First-principles data

Crystal	Space group	System	Functional	Remark	Result
V4NiGaC2	P-6m2	Si substituting for Ga, 1 in 4	PET-OMAD-S (machine-learned potential)	-	substitution energy -0.13 eV
SnTiSb	Fddd, No. 70	(100) slab, 8.2 Å thick film	r²SCAN+D3(BJ)-ATM	-	work function 4.25 eV
Ge₈Si₅C₃	Cm, No. 8	neutral antisite germanium on the carbon sublattice (Ge_C) (site 1 of 3), 48 atoms/cell	r²SCAN	-	density of states within about 0.4 eV of the Fermi level 0.082 states/eV per atom
BaLaAuTe3	Cmcm	neutral La-on-Au antisite, 36-atom cell	PBEsol+D3	doubtful: the moment doesn't fit the electron count, so bands are partly filled on this k-mesh	net spin moment of the cell 1.321 μB; largest spin moment on one atom 0.476 μB
ordered Hf₀.₅Ti₁.₅Pt₃	Amm2, No. 38	-	r²SCAN	-	mean distance from Ti to its 14 nearest neighbours 2.958 Å
GaBa₂Se	Cmcm, No. 63	(100) slab, 9.4 Å thick film	SG4	-	work function 2.01 eV
Co3Tl2O8	C2/m	-	HSE	-	formation energy -0.94 eV/atom
CuNi₂Hf	I4/mmm, No. 139	(100) slab, 3.8 Å thick film	HSE	doubtful: it includes the strain energy of another functional's geometry	surface energy 2.14 J/m2
BiMg₂SbN₄	Pmn2₁, No. 31	-	GGA-PBEsol	doubtful	hole mass (harmonic mean over directions) 0.880 m_e
AgPtZr₄	P4/mmm, No. 123	neutral antisite silver on the zirconium sublattice (Ag_Zr) (14-fold site), 24 atoms/cell	GGA-PBEsol	-	density of states within about 0.4 eV of the Fermi level 0.772 states/eV per atom
Nb4Mo	I4/m	(100) surface, 10.9 Å film	r²SCAN	-	surface energy 2.71 J/m2
ordered Si₀.₅Sn₀.₃₇₅Ge₀.₁₂₅	P4̄3m, No. 215	neutral antisite silicon on the germanium sublattice (Si_Ge), 32 atoms/cell	r²SCAN	-	mean outward shift of the defect site's first shell of neighbours -0.045 Å; largest shift of a host atom 0.045 Å
PtTaS₂Se₂	-	chlorine dopant on a selenium site (Cl_Se) (next to 2 Pt and 1 Ta) in a sheet, with 6.25% chlorine	LDA	-	density of states within about 0.4 eV of the Fermi level 0.361 states/eV per atom
UCaLiF₈	I4̄, No. 82	tungsten dopant on a uranium site (W_U), 1 in every 4 substituted	GGA-PBEsol	doubtful	substitution energy 4.98 eV
Ni2Si	Pmmn	-	HSE03	-	density of states within about 0.4 eV of the Fermi level 0.267 states/eV per atom
InTi₃	Fm3̄m, No. 225	neutral antisite titanium on the indium sublattice (Ti_In), 32 atoms/cell	BEEF-vdW	doubtful	density of states within about 0.4 eV of the Fermi level 1.365 states/eV per atom; spin polarisation near the Fermi level -9.80 %; net spin moment of the cell 17.47 μB; largest spin moment on one atom 1.221 μB
V2CoNi2Si4	P3m1	neutral Si vacancy (next to 1 Co, 3 Ni and 6 Si), 36-atom cell, from the pure elements	GGA-PBEsol	-	formation energy 2.41 eV
BiCdRbBr₂Cl₄	C2, No. 5	-	PET-OMAD-S (machine-learned potential)	-	shear modulus (Hill average) 4.62 GPa; Young's modulus (Hill average) 12.34 GPa; highest zone-centre vibration of the computed cell 227.6 cm⁻¹; energy of mixing from RbCdBiBr6 and RbCdBiCl6 in the P312 structure -0.372 meV/atom; Poisson's ratio (Hill average) 0.336; longitudinal speed of sound in a polycrystal 2.218 km/s
Zn₂Mg₉Sr₃	Immm, No. 71	neutral antisite magnesium on the zinc sublattice (Mg_Zn), 42 atoms/cell	r²SCAN	-	density of states within about 0.4 eV of the Fermi level 0.548 states/eV per atom
Cd₂Pb₆SeTe₇	Pm, No. 6	neutral lead vacancy (V_Pb) (site 1 of 6), relative to the pure elements, supercell of 32 atoms	GGA-PBEsol	-	formation energy 1.67 eV
Pd₃Ta	Pmmn, No. 59	(001) slab, 4.8 Å thick film	HSE	doubtful	density of states within about 0.2 eV of the Fermi level 0.432 states/eV per atom
MoTiSiC₃	P3m1, No. 156	neutral antisite carbon on the silicon sublattice (C_Si) (site 1 of 2), relative to the pure elements, supercell of 48 atoms	r²SCAN	-	formation energy 5.12 eV
GeSSe	P2₁/c, No. 14	-	r²SCAN+D3(BJ)	-	volume 25.7 Å³/atom
WTa₅	P4/mmm, No. 123	(110) slab, 6.9 Å thick film	HISS	-	density of states within about 0.2 eV of the Fermi level 0.892 states/eV per atom